An O atom (bonded to 3 Al at 1.80 to 1.87 Å; 2.6 Å from the defect's centre; 2.8 Å into the amorphous Al2O3 from the interface at the Si face (0001) of 4H-SiC) at interstitial H (charge -1; 2.8 Å into the amorphous Al2O3 from the interface at the Si face (0001) of 4H-SiC) in a stack of Al$_2$O$_3$/4H-SiC(0001) was studied in r²SCAN ΔSCF on HSE06 geometries (remark: atoms' shifts narrowly missed their lab check; one small model of the interface; includes a wider rearrangement of the stack; atoms move off their sites), where its E$_B$ − ⟨E$_B$⟩ for O 1s (average taken inside the amorphous Al$_2$O$_3$ without the defect) equals -1.54 eV.
An O atom (of a hydroxyl; neighbours In at 2.13 Å (which has 5 O), In at 2.14 Å (6 O); H at 0.977 Å; 0.98 Å from the defect) at interstitial H (charge +1; as a hydroxyl; nearest metals In at 2.6 Å, In at 2.8 Å, In at 2.8 Å, Ga at 3.3 Å and In at 3.6 Å) in amorphous In-Ga oxide (In:Ga = 2:1) was studied in r²SCAN ΔSCF (remark: a learned potential made the glass; without the cell's charged background, about 0.2 eV higher per unit of positive charge), where its O 1s XPS binding energy shift vs. the mean over O atoms in the defect-free film equals 1.16 eV.
Within HSE06 ΔSCF on r²SCAN geometries, an O atom (of a hydroxyl; neighbours Ga at 2.00 Å (which has 5 O), In at 2.17 Å (6 O), In at 2.43 Å (5 O); H at 0.981 Å; 0.98 Å from the defect) at an O vacancy holding two H (charge +2; as one H on metal and a hydroxyl; the missing O was bonded to 3 Ga; nearest metals Ga at 1.9 Å, Ga at 2.2 Å, Ga at 2.3 Å, In at 3.5 Å and Ga at 3.7 Å) in amorphous In-Ga oxide (In:Ga = 1:5) (remark: a learned potential made the glass; without the cell's charged background, about 0.2 eV higher per unit of positive charge) is found to have an O 1s XPS binding energy shift vs. the mean over O atoms in the defect-free film of 1.38 eV.
An O atom (neighbours Ga at 1.85 Å (which has 4 O), Ga at 1.92 Å (5 O), Ga at 1.95 Å (4 O); 3.72 Å from the defect) at interstitial H (charge -1; as H on metal; nearest metals In at 1.9 Å, Ga at 1.9 Å, Zn at 2.6 Å, Ga at 2.8 Å and Zn at 3.1 Å) in amorphous phase of In-Ga-Zn-O with 1:4:1 cation stoichiometry was studied in r²SCAN ΔSCF (remark: not checked against measurements; a learned potential made the glass; usually not the lowest form at this charge; includes a lasting rearrangement of the glass; without the cell's charged background, about 0.2 eV higher per unit of positive charge), where its O 1s XPS binding energy shift vs. the mean over O atoms in the defect-free film equals -0.14 eV.
Within PBEsol ΔSCF on HSE06 geometries, an O atom (bonded to 3 Al at 1.80 to 2.09 Å; 3.9 Å from the defect's centre; 2.7 Å into the amorphous Al2O3 from the interface) at interstitial H (charge +1; 0.1 Å into the amorphous Al2O3 from the interface) in a stack of amorphous SiO$_2$ capped with amorphous Al$_2$O$_3$ (remark: atoms' shifts narrowly missed their lab check; one small model of the interface; includes a wider rearrangement of the stack) is found to have an E$_B$ − ⟨E$_B$⟩ for O 1s (average taken inside the amorphous Al$_2$O$_3$ without the defect) of 0.56 eV, an initial-state O 1s CLS vs. the mean line of the defect-free a-Al$_2$O$_3$ interior of 0.76 eV and a ΔBE(O 1s), final-state component, w.r.t. avg. BE inside defect-free a-Al$_2$O$_3$ of -0.20 eV.
An O atom (of a hydroxyl; neighbours In at 2.20 Å (which has 6 O), In at 2.22 Å (6 O), In at 2.37 Å (6 O); H at 1.020 Å; 1.02 Å from the defect) at interstitial H (charge -1; as a hydroxyl; nearest metals In at 2.5 Å, In at 2.5 Å, In at 2.7 Å, Zn at 2.8 Å and In at 2.9 Å) in a-In-Zn-O (cation ratio In:Zn = 1:1) was studied in HSE06 ΔSCF on r²SCAN geometries (remark: a learned potential made the glass; it may ionize in a larger cell; metals trap two of the electrons, and in HSE06 such forms are almost never as stable as charge +1; without the cell's charged background, about 0.2 eV higher per unit of positive charge), where its O 1s XPS binding energy shift vs. the mean over O atoms in the defect-free film equals 0.90 eV.
Within HSE06 ΔSCF on r²SCAN+rVV10 geometries, an O atom (in ClMoO2; bonded to Mo; accepting an H bond from O) of the adsorbed product of the step O-H* + MoO2Cl2 → O-MoO2Cl* + HCl on hydroxylated anatase TiO$_2$ (001) facet with 4.7 singly coordinated OH groups per nm² (coverage = 0.78/nm2) (remark: its lab check passed, but had no case like this; the real surface's full reconstruction is left out; the product may have lower forms) is found to have a ΔBE(O 1s) vs. the substrate peak of 1.12 eV.
The O atom (of those within 4 Å) whose 1s level changes most at interstitial H (charge -1) in amorphous phase of In-Ga-Zn-O with 1:1:2 cation stoichiometry was studied in HSE06 ΔSCF on r²SCAN geometries (remark: not checked against measurements; a learned potential made the glass; without the cell's charged background, about 0.2 eV higher per unit of positive charge; some sites include a lasting rearrangement of the glass; most sites probably have a lower form), where its mean O 1s binding-energy shift of the 3 sites coordinated by 1 In and 2 Ga, referenced to the mean for O in the defect-free film equals 0.01 eV and its mean O 1s core-level binding-energy shift over the 5 sites bonded to 1 In, 1 Ga and 1 Zn (relative to the O mean in the defect-free film) equals -0.64 eV.
An O atom (bonded to 2 Ga at 1.88 to 1.94 Å and 1 Zn at 1.93 Å; 2.9 Å from the defect's centre; 3.5 Å into the amorphous InGaZnO4 from the interface) at an O vacancy with added 2 Cl (charge 0; 1.9 Å into the amorphous InGaZnO4 from the interface) in a stack of amorphous SiO2 on amorphous InGaZnO4 (model 2) was studied in HSE06 ΔSCF (remark: atoms' shifts narrowly missed their lab check; one small model of the interface; includes a wider rearrangement of the stack), where its O 1s chemical shift relative to the same atom in the absence of the defect equals -0.40 eV.
Within r²SCAN ΔSCF, an O atom (neighbours Zn at 1.98 Å (which has 3 O), In at 2.09 Å (5 O), In at 2.18 Å (6 O), In at 2.18 Å (4 O); 2.59 Å from the defect) at an O vacancy holding one H (charge +1; as H on metal; the missing O was bonded to 2 In and 2 Zn; nearest metals Zn at 1.8 Å, In at 2.0 Å, In at 2.5 Å, Zn at 2.7 Å and In at 3.5 Å) in amorphous phase of In-Ga-Zn-O with 2:1:3 cation stoichiometry (remark: not checked against measurements; a learned potential made the glass; without the cell's charged background, about 0.2 eV higher per unit of positive charge) is found to have an O 1s XPS binding energy shift vs. the mean over O atoms in the defect-free film of 0.07 eV.
Within HSE06 ΔSCF on r²SCAN geometries, a random atom in amorphous In-Ga-Zn oxide (In:Ga:Zn = 5:1:6) (defect-free) (remark: not checked against measurements; a learned potential made the glass) is found to have an O 1s core-level shift (CLS) averaged over 56 sites and referenced to the mean O binding energy in the defect-free film of -0.03 eV, an O 1s BE shift vs. the defect-free film's O mean (lowest of 56 sites) of -0.76 eV, a maximum ΔE$_B$(O 1s) over 56 sites, referenced to the mean for O in the defect-free film of 0.97 eV, a 1σ spread of the O 1s core-level binding-energy shift over 56 sites of 0.31 eV, a mean O 1s binding-energy shift of the 3 sites coordinated by 2 In and 1 Zn, referenced to the mean for O in the defect-free film of -0.40 eV and a mean O 1s binding-energy shift of the 11 sites coordinated by 2 In and 2 Zn, referenced to the mean for O in the defect-free film of -0.03 eV.
Within HSE06 ΔSCF on r²SCAN geometries, a substitutional Ta impurity at the Hf site paired with an O monovacancy in HZO (HfZrO$_4$) (#7) (polar orthorhombic phase, Hf and Zr in alternate (001) planes, charge +3, on the O site with 2 Hf at 2.13 to 2.25 Å and 2 Zr at 2.13 to 2.26 Å, atom: O with 1 Ta at 1.90 Å, 1 Hf at 2.28 Å and 1 Zr at 2.28 Å, 1.9 Å from the defect) (remark: such values missed their lab check) is found to have an O 1s core-level shift relative to the same site in the perfect crystal of 1.09 eV and a ΔE$_B$(O 1s) relative to the perfect-crystal O site average of 0.85 eV.
Hf on La's site next to a vacancy of O in hexagonal La2O3 (P-3m1) (charge +1, on the O site with 6 La at 2.73 Å, atom: O with 1 Hf at 2.04 Å and 3 La at 2.43 to 2.48 Å, 2.0 Å from the defect) was studied in HSE06 ΔSCF on r²SCAN geometries (remark: such values missed their lab check), where its O 1s core-level shift relative to the same site in the perfect crystal equals 0.46 eV and its ΔE$_B$(O 1s) relative to the perfect-crystal O site average equals 0.59 eV.
Within HSE06 ΔSCF, an O atom (bonded to 1 B at 1.33 Å and 1 Si at 1.66 Å with an angle of 136°; bonded to the added B; 0.2 Å into the Si0.75Ge0.25 from the Si0.75Ge0.25/SiO2 interface at the channel's lower face) at a Si dangling bond (backed by two Ge and one O) with B in place of the Si (charge 0; 0.9 Å into the Si0.75Ge0.25 from the Si0.75Ge0.25/SiO2 interface at the channel's lower face) in a stack of HfO2/SiO2 on Si0.75Ge0.25(001) strained to Si (remark: atoms' shifts narrowly missed their lab check; one small model of the interface; the alloy is an ordered stand-in; includes this model's interface dipole) is found to have an O 1s XPS peak shift on the binding-energy scale, measured from the mean position inside the defect-free amorphous SiO$_2$ covering the top of the channel of -0.64 eV.
A vacancy of O next to interstitial H in α-quartz GeO2 (P3121) (charge -1, atom: O with 1 H at 0.97 Å, 2 Ge at 2.01 to 2.02 Å and 2 O at 2.52 to 2.53 Å, part of the defect) was studied in HSE06 ΔSCF on r²SCAN geometries (remark: such values missed their lab check), where its O 1s core-level shift (CLS) referenced to the ideal bulk crystal equals -0.86 eV.
Within r²SCAN ΔSCF, an O atom (of a hydroxyl; neighbours Ga at 1.95 Å (which has 4 O), In at 2.20 Å (5 O), In at 2.35 Å (6 O); H at 0.990 Å; 0.99 Å from the defect) at interstitial H (charge +1; as a hydroxyl; nearest metals Ga at 2.4 Å, In at 2.5 Å, In at 2.8 Å, In at 2.9 Å and In at 3.0 Å) in amorphous In-Ga-Zn oxide (In:Ga:Zn = 3:2:1) (remark: a learned potential made the glass; without the cell's charged background, about 0.2 eV higher per unit of positive charge) is found to have an O 1s XPS binding energy shift vs. the mean over O atoms in the defect-free film of 2.05 eV.
An O atom (neighbours Ga at 1.84 Å (which has 4 O), Ga at 1.91 Å (5 O), Ga at 1.98 Å (5 O)) in a-Ga-Zn-O (cation ratio Ga:Zn = 5:1) (melt-quench model no. 5, without defects) was studied in r²SCAN ΔSCF (remark: not checked against measurements; a learned potential made the glass), where its O 1s XPS binding energy shift vs. the mean over O atoms in the defect-free film equals -0.18 eV.
An O atom (bonded to 4 Hf at 2.07 to 2.78 Å; 4.7 Å from the defect's centre; 4.0 Å into the amorphous HfO2 from the interface) at an O vacancy (charge +2; 0.4 Å into the amorphous HfO2 from the interface) in a stack of amorphous HfO2 on amorphous In3GaZn2O8 was studied in r²SCAN ΔSCF on HSE06 geometries (remark: atoms' shifts narrowly missed their lab check; one small model of the interface; includes a wider rearrangement of the stack; atoms move off their sites), where its O 1s chemical shift relative to the same atom in the absence of the defect equals 0.65 eV.
Within r²SCAN ΔSCF, an O atom (neighbours Zn at 1.94 Å (which has 5 O), In at 2.10 Å (6 O), In at 2.14 Å (6 O), In at 2.28 Å (5 O)) in a-In-Zn-O (cation ratio In:Zn = 1:2) (melt-quench model no. 5, without defects) (remark: not checked against measurements; a learned potential made the glass) is found to have an O 1s XPS binding energy shift vs. the mean over O atoms in the defect-free film of -0.22 eV.
Within r²SCAN ΔSCF on r²SCAN+rVV10 geometries, an O atom (bonded to S, and to W of the surface) of intact adsorbed MeSO3H on bare W(110) (coverage 0.88 per nm²) (remark: not checked against measurements; at best metastable, as a reacted form is lower) is found to have a core-level O 1s binding-energy shift (relative to O bonded to S in gaseous MeSO3H, 1.43 Å from its heavy neighbour, after adding the adsorbate-free surface's work function) of -0.93 eV, an initial-state part of the O 1s shift (relative to O bonded to S in gaseous MeSO3H, 1.43 Å from its heavy neighbour, after adding the adsorbate-free surface's work function) of 1.84 eV and a final-state (screening) part of the O 1s shift (relative to O bonded to S in gaseous MeSO3H, 1.43 Å from its heavy neighbour, after adding the adsorbate-free surface's work function) of -2.77 eV.
Within HSE06 ΔSCF on r²SCAN geometries, an O atom (of a hydroxyl; neighbours Zn at 2.01 Å (which has 4 O), Zn at 2.04 Å (4 O), Zn at 2.24 Å (5 O); H at 0.987 Å; 0.99 Å from the defect) at interstitial H (charge -1; as a hydroxyl; nearest metals Zn at 2.3 Å, Zn at 2.3 Å, Ga at 2.4 Å, Zn at 2.4 Å and Zn at 2.6 Å) in a-Ga-Zn-O (cation ratio Ga:Zn = 1:5) (remark: a learned potential made the glass; it may ionize in a larger cell; metals trap two of the electrons, and in HSE06 such forms are almost never as stable as charge +1; without the cell's charged background, about 0.2 eV higher per unit of positive charge) is found to have an O 1s XPS binding energy shift vs. the mean over O atoms in the defect-free film of 0.92 eV.
An O atom (bonded to 2 Si at 1.61 to 1.68 Å with an angle of 119°; 3.1 Å from the defect's centre; 0.4 Å into the amorphous SiO2 from the interface) at a Ge dangling bond (backed by two Si and one Ge) (charge -1; 0.9 Å into the Si0.25Ge0.75 from the interface) in a stack of SiO$_2$ on strain-relaxed Si$_{0.25}$Ge$_{0.75}$(001) was studied in PBEsol ΔSCF on HSE06 geometries (remark: atoms' shifts narrowly missed their lab check; one small model of the interface; the alloy is an ordered stand-in), where its E$_B$ − ⟨E$_B$⟩ for O 1s (average taken inside the amorphous SiO$_2$ without the defect) equals -1.78 eV, its initial-state O 1s CLS vs. the mean line of the defect-free a-SiO$_2$ interior equals -0.57 eV and its ΔBE(O 1s), final-state component, w.r.t. avg. BE inside defect-free a-SiO$_2$ equals -1.21 eV.
An O atom (bonded to 3 Hf at 2.02 to 2.20 Å; 2.4 Å from the defect's centre; 3.2 Å into the monoclinic HfO2(001) from the electrode's outer plane) at an O vacancy (0.9 Å outside the electrode's outer plane) in a stack of monoclinic HfO$_2$(001) sandwiched between TiN(111) electrodes was studied in LAK ΔSCF on r²SCAN geometries (remark: atoms' shifts narrowly missed their lab check; one small model of the interface; the shift's zero is unsure by a few tenths of an eV), where its ΔBE(O 1s) vs. the defect-free m-HfO$_2$(001) mean at 3–5.5 Å from the metal equals -0.29 eV.
Within HSE06 ΔSCF, an O atom (bonded to 2 Si at 1.62 to 1.65 Å with an angle of 119°; 5.2 Å from the defect's centre; 1.2 Å into the amorphous SiO2 from the interface) at an O vacancy (charge -2; 2.5 Å into the monoclinic HfO2 from the interface) in a stack of interface model of monoclinic HfO$_2$(001) on a-SiO$_2$ (remark: atoms' shifts narrowly missed their lab check; one small model of the interface; includes this model's interface dipole) is found to have a shift in the oxygen 1s binding energy from its average in the interior of the monoclinic HfO$_2$ in the structure without the defect of 0.82 eV.
An O atom (of a hydroxyl; neighbours Zn at 2.07 Å (which has 5 O), In at 2.25 Å (4 O), In at 2.27 Å (6 O); H at 0.984 Å; 0.98 Å from the defect) at an O vacancy holding two H (charge +2; as one H on metal and a hydroxyl; the missing O was bonded to 2 In and 2 Zn; nearest metals In at 1.9 Å, Zn at 2.1 Å, Zn at 2.2 Å, Ga at 3.1 Å and In at 3.2 Å) in amorphous phase of In-Ga-Zn-O with 1:1:4 cation stoichiometry was studied in HSE06 ΔSCF on r²SCAN geometries (remark: a learned potential made the glass; without the cell's charged background, about 0.2 eV higher per unit of positive charge), where its O 1s XPS binding energy shift vs. the mean over O atoms in the defect-free film equals 0.86 eV.
Within HSE06 ΔSCF on r²SCAN+rVV10 geometries, an O atom (in C6H14O2Ti; bonded to C and Ti, and to Hf of the surface) of the adsorbed product of the step O-H* + O-Ti(OiPr)3* → (O)2Ti(OiPr)2* + iPrOH (earlier: Ti(OiPr)4 binds at O-H and loses OiPr as iPrOH) on hydroxylated m-HfO$_2$($\bar{1}$11) with terminal and bridging OH coverages of 2.3 and 2.3 nm⁻² (coverage = 0.76/nm2) (remark: not checked against measurements; the product may have lower forms) is found to have an O 1s BE shift vs. O bound to C and Ti in TTIP vapor of -0.39 eV.
Within PBEsol ΔSCF on r²SCAN geometries, a substitutional Rh impurity at the Zr site in m-zirconia (charge -3, atom: O with 2 Zr at 2.02 to 2.14 Å and 1 Rh at 2.09 Å, 2.1 Å from the defect) (remark: such values missed their lab check) is found to have an O 1s core-level shift relative to the same site in the perfect crystal of -0.65 eV and a ΔE$_B$(O 1s) relative to the perfect-crystal O site average of -0.88 eV.
Within PBEsol ΔSCF on r²SCAN+rVV10 geometries, an O atom (in C6MoO6; bonded to C; one of 2 alike) of reacted Mo(CO)6 (split into C5MoO5 (on Ta) and CO (on Ta)) on bare θ-TaN(0001), ending in Ta (coverage = 1.12/nm2) (remark: not checked against measurements; the surface is metastable, as it has a lower form; other products may be lower; a charge-transfer final state, so the main line may lie higher) is found to have an O 1s XPS chemical shift (work function of the adsorbate-free surface added) from O bound to C in gas-phase molybdenum hexacarbonyl of -1.98 eV.
An O atom (bonded to 1 Si at 1.86 Å, 2 Hf at 2.19 to 2.43 Å and 2 Ti at 2.42 to 2.43 Å; bonded to the added Si; 1.3 Å outside the electrode's outer plane that the polarization points towards) at Si on Ti's site (in the electrode's outer plane that the polarization points towards) in a stack of o-Hf$_{0.5}$Zr$_{0.5}$O$_2$ layer with TiN(111) contacts on both sides and a surplus of 5.6 O atoms per nm² was studied in r²SCAN ΔSCF (remark: atoms' shifts narrowly missed their lab check; one small model of the interface; the oxide has a head-to-head domain wall), where its O 1s chemical shift relative to the same atom in the absence of the defect equals 0.43 eV.
An O atom (bonded to 1 Si at 1.62 Å, 1 Hf at 2.14 Å and 1 Zr at 2.22 Å; 2.6 Å from the defect's centre; at the interface) at an O vacancy with added N (charge -1; 0.3 Å into the orthorhombic Hf0.5Zr0.5O2 from the interface) in a stack of orthorhombic Hf$_{0.5}$Zr$_{0.5}$O$_2$(100)/amorphous SiO$_2$ stack was studied in HSE06 ΔSCF (remark: atoms' shifts narrowly missed their lab check; one small model of the interface; the alloy is an ordered stand-in), where its ΔBE O 1s vs. the mean reference line in pristine orthorhombic Hf$_{0.5}$Zr$_{0.5}$O$_2$ equals 0.12 eV.
Within PBEsol ΔSCF on r²SCAN+rVV10 geometries, an O atom (bonded to N and Si of the surface; accepting an H bond from O) of adsorbed atomic O on β-Si$_3$N$_4$(0001) termination carrying 6.0 OH + 6.0 NH per nm² (coverage = 0.67/nm2) (remark: not checked against measurements; the surface is metastable, as it has a lower form; a bond of the surface opens; less sure, as electrons probably drifted into a level that the hole pulls down) is found to have a ΔBE(O 1s) vs. gas-phase H$_2$O (reference O bonded to 2 H) of -1.33 eV.
An O atom (bonded to 3 Hf at 2.14 to 2.23 Å; 5.1 Å from the defect's centre; 2.8 Å into the amorphous HfO2 from the interface) at interstitial H (charge -1; 1.2 Å into the amorphous HfO2 from the interface) in a stack of amorphous HfO2 on monolayer WSe2 was studied in r²SCAN ΔSCF on HSE06+D3(BJ) geometries (remark: atoms' shifts narrowly missed their lab check; one small model of the interface), where its E$_B$ − ⟨E$_B$⟩ for O 1s (average taken inside the amorphous HfO$_2$ without the defect) equals -0.41 eV.